Computed values

When an O atom (bonded to 1 In and 2 Ga; 2.66 Å from the defect) at two interstitial H from a split H2 (charge 0; as one H on metal and a hydroxyl; the metals nearest to either H are In at 1.8 Å, Ga at 2.3 Å, In at 2.7 Å, In at 2.7 Å and In at 2.8 Å) in amorphous In-Ga oxide (In:Ga = 1:1) is calculated with HSE06 on r2SCAN geometries (remark: such values missed their lab check; a learned potential made the glass), the nuclear quadrupole coupling constant C_Q of ¹⁷O is 6.15 MHz. When the reaction CH3* + H* → CH4(g) (recombinative desorption) at two bonded surface atoms (Ga-CH3 and As-H) on otherwise clean GaAs(110) under −1.5% in-plane strain (1.31 nm² cell) is calculated with ωB97M-V//r2SCAN+rVV10 (remark: not checked against measurements), the reaction energy including product desorption is -0.13 eV, the ΔE_r to the adsorbed product state, prior to desorption is -0.34 eV and the energy cost of desorbing the gaseous product from the surface is 0.21 eV. We ran PBEsol on HSE06 geometries on a pair made of Si on the C site and As replacing Si in 4H-carborundum (P6_3mc) (4H polytype, charge 0, spin 1/2, on the hexagonal site of C and the quasi-cubic site of Si, about Cs symmetry, nucleus: C with 3 Si at 1.87 to 1.88 Å and 1 As at 1.97 Å, 1.97 Å from the atom with the most spin, mean of 2 alike) (remark: this charge is never the stable one) and found that its isotropic HFCC for ¹³C is 56.7 MHz, its dipolar part of the ¹³C hyperfine interaction, (A∥ − A_iso)/2 is 7.65 MHz and its ∫(ρ↑ − ρ↓) dV over the atom's Voronoi cell is 0.092 electrons. When a Ga atom (bonded to 4 O; 3.81 Å from the defect) at an O vacancy holding one H (charge +1; as H on metal; the missing O was bonded to 2 Ga and 1 Zn; nearest metals Ga at 1.8 Å, Zn at 2.1 Å, Ga at 2.7 Å, Ga at 3.6 Å and Ga at 3.6 Å) in amorphous Ga-Zn mixed oxide with a molar Ga-to-Zn ratio of 2:1 is calculated with LAK on r2SCAN geometries (remark: such values missed their lab check; a learned potential made the glass), the ⁷¹Ga NMR quadrupolar coupling parameter C_Q is -12.4 MHz. When an O vacancy near the interface of amorphous La2O3 on amorphous SiO2 (6.0 Å into the amorphous SiO2 from interface 1) is calculated with HSE06 hybrid DFT (remark: one site in one model; one charge is only metastable; this method missed its lab check), the E(+1/0) − E_V, with E_V of amorphous La2O3 is -0.07 eV, the E(0/-1) − E_V, with E_V of amorphous La2O3 is 6.29 eV and the E(0/-2) − E_V, with E_V of amorphous La2O3 is 5.30 eV. When an ordered monolayer of the thiol C10H5F17S (R-SH → RS* + ½ H2, R = 1H,1H,2H,2H-perfluorodecyl) on bare Pt(111) substrate (2.5 molecules per nm², 1 per cell) is calculated with r2SCAN+rVV10 on rev-vdW-DF2 geometries (remark: this kind of calculation missed its lab check; such changes were mostly too negative), the work-function modification Δϕ due to the coating is -0.72 eV. We ran r2SCAN with HSE06 band edges on Gd replacing Ga in ordered Ga0.125Al0.875N (Cm) (an ordered alloy, in the growth that favours it most, with chemical potentials relative to the elements of -2.37 eV for Gd and -0.03 eV for Ga) (remark: not converged with the cell's size; the guest's 4f shell is frozen; not checked against measurements) and found that its defect formation energy at the valence band maximum (q = 0) is 2.46 eV, its defect formation energy at the valence band maximum (q = -1) is 8.26 eV and its formation energy with the Fermi level at midgap is 2.46 eV. We ran rev-vdW-DF2 + harmonic transition-state theory on outward migration of H at the tetragonal MoSi2(110) surface with mixed Mo/Si termination (the most weakly bound atom of an adsorbed layer of 9.3 H atoms/nm² (5 per cell), with the others left on the surface, from its most stable site up to 2.15 Å deep to that on the surface, no tunneling) (remark: not checked against measurements) and found that its log10 of the rate coefficient in 1/s at 200 °C is 10.9, its log10 of the rate coefficient in 1/s at 300 °C is 11.3 and its log10 of the rate coefficient in 1/s at 400 °C is 11.6.